DFT results

Task: estimate the ωB97M-V/C-PCM//B3LYP-D4 result for aqueous HO2⁻ oxidation of the Ge–Si bond in SiGe below its native oxide (modeled by the cluster Ge(OSiH3)(SiH3)2-SiH3) (with 3 extra water molecules treated explicitly, 1 mol L⁻¹ etchant, oxidation via a multistep mechanism) (remark: this method missed its lab check).
Answer: Gibbs energy of the reactant complex relative to the separated reactants (25 °C) 27.7 kJ/mol, Gibbs energy of the first intermediate relative to the separated reactants (adduct, 25 °C) -2.7 kJ/mol, Gibbs energy of the second transition state relative to the separated reactants (Si-O forms and Ge-O breaks, 25 °C) 10.5 kJ/mol, Gibbs energy of the second intermediate relative to the separated reactants (with the bond whole, 25 °C) -12.3 kJ/mol, Gibbs energy of the third transition state relative to the separated reactants (Ge-O forms, Ge-Si breaks, O-O breaks and H transfer, 25 °C) 11.6 kJ/mol and Gibbs energy of the product complex relative to the separated reactants (25 °C) -437.8 kJ/mol

Q: What does ωB97M-V without VV10//ωB97X-D3(BJ) give for gaseous W(CO)(NO) (name: carbonyl(nitrosyl)tungsten) (remark: not checked against measurements)?
A: The mean static electronic polarizability is 14.2 Å³.

Task: estimate the r2SCAN+rVV10//rev-vdW-DF2 result for CH2CHCHO on Rh(111) (remark: the same calculation in rev-vdW-DF2 missed its lab check; the slab's lower magnetic state isn't used).
Answer: adsorption energy (negative if bound) -2.55 eV and formation energy (against CH4(g), H2O(g) and H2(g)) 2.60 eV

Task: estimate the DFT (PBEsol) result for the band of the antisymmetric deformation of CH3 bonded to N (mixed with the umbrella of CH3 bonded to N; 8 modes per cell) at the reacting site after the step O-H* + SiMe2(NMe2)2 → O-SiMe(NMe2)2* + CH4 on hydroxylated α-cristobalite SiO2(101) (single silanols, 4.9 OH/nm²) (lateral cell size 1.6 nm²) (remark: not checked against measurements; the product may have lower forms).
Answer: infrared intensity (per cell, field normal to the surface) 26 km/mol

Task: estimate the r2SCAN molecular dynamics result for one impact of a neutral 50 eV Ar atom on bare silicon (100) with p(2×2) dimer buckling (incident at 75° from the normal, on a line that passes 0.90 Å from Si at the top and 1.96 Å from Si 0.7 Å below the top, slab at 0 K, depths below the host's highest atom, negative above it) (remark: one trajectory, not a mean).
Answer: kinetic energy of the slab (at 0.8 fs) 0.00 eV, kinetic energy of the slab (at 5 fs) 0.00 eV, kinetic energy of the slab (at 9.2 fs) 0.00 eV, kinetic energy of the slab (at 13.4 fs) 0.01 eV, kinetic energy of the slab (at 17.6 fs) 0.04 eV and kinetic energy of the slab (at 21.8 fs) 0.07 eV

Task: estimate the r2SCAN on r2SCAN+rVV10 geometries result for a surface Hf atom (bonded to 6 O, and to O of the adsorbate; 1.6 Å below the adsorbate-free surface's top heavy atom) beside the adsorbed product of the step (O)2HfCl2* + H2O → (O)2HfCl(OH)* + HCl (earlier: HfCl4 binds at O-H and loses Cl as HCl, then the grafted group loses Cl as HCl to another O-H) on hydroxylated monoclinic HfO2(-111), with 2.3 terminal OH and 2.3 bridging OH per nm² (coverage 0.76 per nm²) (remark: the product may have lower forms).
Answer: Bader charge of Hf (ground state) 2.65 e and Bader charge of Hf (with the core hole, counting its charge) 2.79 e

Task: estimate the B3LYP-D4/C-PCM with 12 explicit outer waters result for [V(H2O)6]3+ (solvent: water) (octahedral coordination, spin triplet).
Answer: mean bond length from V to water 2.020 Å, mean number of hydrogen bonds donated to the outer waters 12 and mean number of hydrogen bonds accepted from the outer waters 0.0

Q: What does r2SCAN ΔSCF give for an O atom (neighbours Ga at 1.85 Å (which has 4 O), Ga at 1.87 Å (4 O), In at 2.05 Å (5 O)) in amorphous indium gallium zinc oxide with an atomic ratio of In:Ga:Zn = 2:2:1 (melt-quench model no. 8, without defects) (remark: not checked against measurements; a learned potential made the glass)?
A: The core-level O 1s binding-energy shift (relative to its element's mean in the defect-free film) is 0.51 eV.

Q: What does PBE0-D3(BJ)/SMD//B3LYP-D4 give for the H3PO4-aided aqueous reaction of water with the SiGe model cluster SiH2(GeH3)-GeH3 that breaks the Si–Ge bond (direct mechanism with no adduct intermediate, 3 additional explicit waters, etchant concentration 1 mol/L) (remark: this method missed its lab check; a structure keeps a stray imaginary mode)?
A: The Gibbs energy of the intermediate relative to the separated reactants (with the bond broken and a new group on the center, 25 °C) is 124.2 kJ/mol.

Q: What does ωB97X-D3(BJ) give for gaseous GeFBr3 (name: tribromofluorogermane)?
A: The Hirshfeld charge on the Ge atom is 0.42 e, the Hirshfeld charge on the F atom is -0.22 e and the Hirshfeld charge on each Br atom is -0.07 e.

Task: estimate the LAK on r2SCAN geometries result for an In atom (bonded to 5 O; 3.76 Å from the defect) at interstitial H (charge -1; as H on metal; nearest metals In at 1.8 Å, In at 2.1 Å, Zn at 2.5 Å, Ga at 2.5 Å and Zn at 3.2 Å) in amorphous indium gallium zinc oxide with an atomic ratio of In:Ga:Zn = 4:2:3 (remark: such values missed their lab check, which had only other elements; a learned potential made the glass; usually not the lowest form at this charge).
Answer: quadrupole coupling C_Q of ¹¹⁵In 152 MHz

Task: estimate the r2SCAN+rVV10 result for a surface O atom (bonded to 2 Al, and to Zn of the adsorbate; accepting an H bond from O; 0.1 Å below the adsorbate-free surface's top heavy atom) beside the adsorbed product of the step O-H* + ZnEt2 → O-ZnEt* + C2H6 on hydroxylated α-Al2O3(0001), with 15.3 bridging OH per nm² (coverage 0.73 per nm²) (remark: the product may have lower forms).
Answer: shortest bond length O-Al 1.77 Å, longest bond length O-Al 1.87 Å, bond length O-Zn (to the adsorbate) 1.85 Å and hydrogen-bond length from H to its acceptor (accepted from O) 2.04 Å

Q: What does B2GP-PLYP-D3(BJ)//ωB97X-D3(BJ) give for the ionizing electron–InH(OH) collision producing InH + OH⁺ + 2e in the gas phase (remark: not checked against measurements)?
A: The thermochemical threshold energy at 0 K is 15.33 eV.

Task: estimate the DD-RSH-CAM result for interstitial Ag in Si2ON2 [Cmc21] (remark: a lower state may be missing; the carriers may be the host's own; a charge may not be stable; this method missed its lab check on levels).
Answer: zero phonon line (hole capture at charge 0) 6.15 eV, relaxation energy (hole capture at charge 0) 1.07 eV, mean phonon energy (hole capture at charge 0) 72 meV, lower bound on the Huang Rhys factor (hole capture at charge 0) 14.8, classical barrier to nonradiative capture (hole capture at charge 0) 6.03 eV and emission peak if radiative (hole capture at charge 0) 5.08 eV

Q: What does LAK on r2SCAN geometries give for an O atom (bonded to 3 In and 1 Zn; 3.15 Å from the defect) at interstitial H (charge +1; as a hydroxyl; nearest metals Zn at 2.3 Å, Zn at 2.4 Å, In at 2.4 Å, Zn at 2.4 Å and In at 2.8 Å) in indium zinc oxide (amorphous, 1 In per 2 Zn) (remark: such values missed their lab check; a learned potential made the glass)?
A: The quadrupole coupling C_Q of ¹⁷O is -2.12 MHz.

Task: estimate the DD-r2SCAN result for the (V_O + V_O) complex in baddeleyite (zirconium oxide) (ground-state structure at each charge state q) (remark: its two charges lie on unlike sites or axes; not checked against measurements).
Answer: transition level above valence band (0/-1) 5.14 eV, pressure coefficient of the transition level's height above the valence band (0/-1) 8 meV/GPa and pressure coefficient of the transition level's depth below the conduction band (0/-1) -6 meV/GPa

Task: estimate the r2SCAN-D4/SMD//B3LYP-D4 result for Si–N bond cleavage in Si(OH)3-N(CH3)2 (a cluster model of SiCN) by HF in aqueous solution (3 extra explicit H2O, [etchant] = 1 M, associative pathway) (remark: this method missed its lab check; the change with temperature is unreliable; ωB97M-V's Si-N barriers are far below those from measured etch rates).
Answer: log10 of the Eyring rate per bond in s⁻¹ (80 °C, 1 mol/L of etchant) 10.7

Q: What does DFT-LDA give for wurtzite AlN with B on 6.25% of the cation sites (stress-free, one quasi-random Al45B3N48 cell, uniform polarization reversal through the layered hexagonal structure) (remark: not checked against measurements)?
A: The switching barrier is 236.4 meV per formula unit and the energy of the reversed state relative to the start, with the dopants left in place is 0.0 meV per formula unit.

Task: estimate the transition-state theory with Eckart tunneling on r2SCAN-D4//ωB97X-D3(BJ) result for the gas-phase reaction RuCp2 + SiH(NH2)3 → RuHCp + Si(NH2)3(cyclo[CHCHCHCHCH]) (second reactant: a molecular model of a hydride on nitride; surface modeled: silicon nitride) (remark: not checked against measurements; in ωB97M-V at 300 °C it's limited by the products' separation, so only an upper bound; another of the model's groups binds in the highest saddle, which may lie too low).
Answer: log10 of the rate constant in cm³ molecule⁻¹ s⁻¹ (100 °C, high-pressure limit) -54.0, log10 of the rate constant in cm³ molecule⁻¹ s⁻¹ (200 °C, high-pressure limit) -44.0, log10 of the rate constant in cm³ molecule⁻¹ s⁻¹ (300 °C, high-pressure limit) -37.4 and log10 of the rate constant in cm³ molecule⁻¹ s⁻¹ (400 °C, high-pressure limit) -32.8

Q: What does PBE0-D3(BJ) give for gaseous Ru(MeCp)2?
A: The shortest Ru-C distance (centre to ligand) is 2.168 Å, the longest Ru-C distance (centre to ligand) is 2.176 Å, the intrinsic atomic orbital charge on the central Ru is 0.57 e and the Bader charge on the central Ru is 0.61 e.

Q: What does PBEsol on HSE06 geometries give for the model's only O atom bonded to two Zn and one In in the amorphous InGa3Zn2O8 in a stack of a-HfO2/a-InGa3Zn2O8 stack (remark: atoms' shifts narrowly missed their lab check; one small model of the interface)?
A: The initial-state O 1s binding-energy shift (relative to the mean line inside the amorphous InGa3Zn2O8) is -0.57 eV.

Task: estimate the PBEsol (partly with r2SCAN force constants) + T-matrix and Boltzmann transport result for Te on C's site in 3C-SiC [F-43m] (charge +1, 1 unpaired electron, no free-carrier scattering, 1e20 defects/cm³) (remark: the same calculation in r2SCAN missed its lab check on dopants that give free carriers; leaves out scattering by the defect's spin or reorientation; may not be converged in the phonon mesh).
Answer: lattice thermal conductivity at 300 K (with only the defect's mass change) 175 W/(m K)

Q: What does r2SCAN+rVV10 give for the reaction In-O + HF → In-F + H-O of one molecule with one In-O bond in amorphous-phase In2O3 (one scissile bond of 2.05 Å chosen for a low-energy product, 5 O around the attacked In, 3 In around the leaving O at 100° and 141° to the scissile bond) (remark: a learned potential made the glass; other bonds change too; the molecule falls apart with no barrier; the attacked bond doesn't fully break)?
A: The zero-point correction to the reaction energy (from the free gas and the empty glass) is 0.09 eV.

Q: What does r2SCAN+rVV10 give for the reaction PH3 → PH2* + H* on clean p(2×2)-reconstructed Si0.5Ge0.5(100) surface with asymmetric dimers (lateral cell area: 1.22 nm²) (remark: not checked against measurements; one random arrangement of the alloy)?
A: The reaction energy (from the separated reactants to the adsorbed products) is -1.66 eV.